1. a-In-Zn-O (cation ratio In:Zn = 5:1), In atom (bonded to 5 O; 3.53 Å from the defect) at an O vacancy holding two H (charge +2; as one H on metal and a hydroxyl; the missing O was bonded to 3 In; nearest metals In at 2.1 Å, In at 2.1 Å, In at 2.3 Å, In at 3.4 Å and In at 3.6 Å): r2SCAN (remark: not checked against measurements; a learned potential made the glass; includes a lasting rearrangement of the glass; without the cell's charged background, about 0.2 eV higher per unit of positive charge; with the core hole its sign may differ) initial-state chemical shift of the In 1s binding energy from its mean in the defect-free film 0.16 eV, initial-state In 1s core-level binding energy shift relative to the same atom in the defect-free structure 0.05 eV
2. a-In2O3, In atom (bonded to 5 O; 3.79 Å from the defect) at interstitial H (charge -1; as H on metal; nearest metals In at 1.9 Å, In at 2.0 Å, In at 2.8 Å, In at 2.8 Å and In at 3.3 Å): r2SCAN (remark: not checked against measurements; a learned potential made the glass; usually not the lowest form at this charge; without the cell's charged background, about 0.2 eV higher per unit of positive charge; with the core hole its sign may differ) initial-state chemical shift of the In 1s binding energy from its mean in the defect-free film 0.17 eV, initial-state In 1s core-level binding energy shift relative to the same atom in the defect-free structure 0.00 eV